- tetragonal Au₈Li in I4/mmm, on the lattice of Pt8Li: PBEsol bulk modulus 298 GPa